Q: What does PBEsol give for CdSiN2 in I-42d (remark: without LO-TO splitting)?
A: The highest optical phonon frequency at Γ is 895 cm-1.

Q: What does PET-OMat-S (machine-learned potential) give for monoclinic TaNbWAg3 in Pm, #6 (remark: without LO-TO splitting)?
A: The highest optical phonon frequency at Γ is 193 cm-1.